First-principles data

Ti5Ge3O in P63/mcm by mBEEF => density of states within about 0.4 eV of the Fermi level 0.537 states/eV per atom
hexagonal Nb4AuZnC2 in P-6m2, hexagonal, neutral native C interstitial, calculated in a cell of 32 atoms by r2SCAN+rVV10+SOC => density of states within about 0.4 eV of the Fermi level 0.408 states/eV per atom
monoclinic Pb2HgSnTe2Se2 in P2/m, monoclinic by SCAN => density of states within about 0.4 eV of the Fermi level 0.251 states/eV per atom
orthorhombic Fe9Mo3Co2 in Amm2, orthorhombic by r²SCAN (remark: doubtful) => density of states within about 0.4 eV of the Fermi level 0.615 states/eV per atom, spin polarisation near the Fermi level 5.16 %, largest spin moment on one atom 3.074 μB, energy of mixing from Fe6Co and Mo6Co in the I4/mmm structure 121.0 meV/atom
orthorhombic Co3Pt2Cu3 in Pmmm, orthorhombic, neutral Pt vacancy (next to 4 Co and 8 Cu), calculated in a cell of 32 atoms by GAM => density of states within about 0.4 eV of the Fermi level 1.132 states/eV per atom, spin polarisation near the Fermi level -77.58 %, net spin moment of the cell 25.14 μB, largest spin moment on one atom 1.954 μB
hexagonal Ru5Ir in P-62m, hexagonal, neutral Ru on the Ir site, calculated in a cell of 36 atoms by GGA-PBEsol => density of states within about 0.4 eV of the Fermi level 0.796 states/eV per atom
Au5Ag in Amm2, neutral Au vacancy (site 3 of 5), 36-atom cell by DFT-LDA => density of states within about 0.4 eV of the Fermi level 0.300 states/eV per atom
monoclinic Ti2CrN3 in C2/m, monoclinic, Bi substitutional on Ti (site 2 of 3), Bi doping level: 12.5% by r²SCAN (remark: doubtful) => density of states within about 0.4 eV of the Fermi level 0.371 states/eV per atom, spin polarisation near the Fermi level -24.24 %, net spin moment of the cell 6.627 μB, largest spin moment on one atom 2.304 μB
triclinic Ti2Ta2C3 in P-1, triclinic by r2SCAN+SOC => density of states within about 0.4 eV of the Fermi level 0.325 states/eV per atom
Rb4PtAs2 in R-3m, Te substituting for As, 1 in 8 by rev-vdW-DF2 => density of states within about 0.4 eV of the Fermi level 0.661 states/eV per atom
tetragonal Pt5TlAs in P4/mmm, tetragonal, neutral As vacancy, calculated in a cell of 28 atoms by GGA-PBEsol => density of states within about 0.4 eV of the Fermi level 0.614 states/eV per atom
hexagonal WRh3 in P63/mmc, hexagonal, Fe substitutional on Rh, substituted fraction x = 1/18 by GGA-PBEsol => density of states within about 0.4 eV of the Fermi level 0.688 states/eV per atom, spin polarisation near the Fermi level 1.99 %, net spin moment of the cell 1.097 μB, largest spin moment on one atom 1.183 μB
Ta7Mo in Im-3m, neutral Ta vacancy (next to 2 Mo and 6 Ta), 32-atom cell by r²SCAN => density of states within about 0.4 eV of the Fermi level 1.031 states/eV per atom
Mg2Sc3Ag3 in P-1, neutral Mg-on-Ag antisite (8-fold site), 32-atom cell by GGA-PBEsol (remark: doubtful: it relaxed to a cell whose proportions differ from the given one's by over 8%) => density of states within about 0.4 eV of the Fermi level 0.892 states/eV per atom
Zr3GaO in Cmcm, neutral O vacancy, 30-atom cell by MS-PBEl => density of states within about 0.4 eV of the Fermi level 0.654 states/eV per atom
orthorhombic Ti2TaSi6 in C222, orthorhombic, vanadium substitutional on Ta, substituted fraction x = 1/4 by r²SCAN => density of states within about 0.4 eV of the Fermi level 0.307 states/eV per atom
tetragonal Pd9NiSn2 in P4/mmm, tetragonal, Pb substitutional on Sn, substituted fraction x = 1/4 by HSE => density of states within about 0.4 eV of the Fermi level 0.352 states/eV per atom, spin polarisation near the Fermi level -16.40 %
tetragonal Mg8Bi in I4/mmm, tetragonal, neutral Mg vacancy (next to 2 Bi and 10 Mg), calculated in a cell of 72 atoms by SCAN (remark: doubtful) => density of states within about 0.4 eV of the Fermi level 0.382 states/eV per atom
monoclinic Hf2Ta3Si4 in P21/c, monoclinic, neutral Si vacancy (next to 4 Hf, 1 Si and 4 Ta), calculated in a cell of 36 atoms by HSE => density of states within about 0.4 eV of the Fermi level 0.241 states/eV per atom
monoclinic Co6AgCu in C2/m, monoclinic, neutral Ag on the Co site (next to 3 Ag, 8 Co and 1 Cu), calculated in a cell of 32 atoms by r²SCAN => density of states within about 0.4 eV of the Fermi level 0.784 states/eV per atom, spin polarisation near the Fermi level -68.49 %, net spin moment of the cell 42.62 μB, largest spin moment on one atom 1.927 μB
tetragonal Co3Se4 in I41/amd, tetragonal, P substitutional on Se, substituted fraction x = 1/16 by DFT-LDA => density of states within about 0.4 eV of the Fermi level 0.719 states/eV per atom
tetragonal TiCoSi in P4/nmm, tetragonal, neutral Si on the Co site, calculated in a cell of 24 atoms by MN12-L => density of states within about 0.4 eV of the Fermi level 0.549 states/eV per atom
orthorhombic SnSi5C4Ge2 in Pmm2, orthorhombic, neutral Ge on the Sn site, calculated in a cell of 48 atoms by GFN1-xTB (tight binding) => density of states within about 0.4 eV of the Fermi level 0.056 states/eV per atom
orthorhombic YFe6Ga6 in Immm, orthorhombic, neutral Ga vacancy (site 3 of 3), calculated in a cell of 26 atoms by r²SCAN => density of states within about 0.4 eV of the Fermi level 0.553 states/eV per atom, spin polarisation near the Fermi level -17.56 %, net spin moment of the cell 26.58 μB, largest spin moment on one atom 2.575 μB
hexagonal Ta2CN in P-6m2, hexagonal, O substitutional on N (site 2 of 2), O doping level: 25% by HSE => density of states within about 0.4 eV of the Fermi level 0.314 states/eV per atom
rhombohedral Au2Cu3 in R-3m, rhombohedral, neutral Au vacancy, calculated in a cell of 35 atoms by DFT-LDA => density of states within about 0.4 eV of the Fermi level 0.260 states/eV per atom
tetragonal Sc5SiTe4 in I4/m, tetragonal by GGA-PBEsol => density of states within about 0.4 eV of the Fermi level 0.544 states/eV per atom
cubic Cr6GaGe in Pm-3, cubic, Pb substitutional on Ga, substituted fraction x = 1/4 by HSE => density of states within about 0.4 eV of the Fermi level 0.573 states/eV per atom
monoclinic Y2GaSnGe in P21/m, monoclinic, Cd substitutional on Ga, substituted fraction x = 1/6 by DFT-LDA => density of states within about 0.4 eV of the Fermi level 0.581 states/eV per atom
trigonal TaW2MoP4 in P3m1, trigonal by HSE => density of states within about 0.4 eV of the Fermi level 0.334 states/eV per atom
Heusler-type Mn3Si, Ir substitutional on Mn (next to 8 Mn), Ir doping level: 16.7% by DFT-LDA => density of states within about 0.4 eV of the Fermi level 1.121 states/eV per atom, spin polarisation near the Fermi level 3.78 %, net spin moment of the cell 5.71 μB, largest spin moment on one atom 1.289 μB
hexagonal Ti5Si3 in P63/mcm, hexagonal, Sb substitutional on Ti (15-fold site), substituted fraction x = 1/20 by r2SCAN+SOC => density of states within about 0.4 eV of the Fermi level 0.710 states/eV per atom